Simulation summary

formula; case; theory; remark; energy barrier from the adsorbed state [eV]; TS energy relative to separated reactants [eV]; reverse activation barrier relative to the adsorbed products [eV]
AlF₃/α-AlF₃(011̄2) with one AlF₃ unit added; ligand transfer F* + SiHCl(CH3)2 → Cl* + SiHF(CH3)2, which hands Cl to the added Al atom (originally bonded to 5 F), 1.92 nm² cell; r2SCAN+rVV10; this method missed its lab check on barriers; 1.34; 0.24; 0.40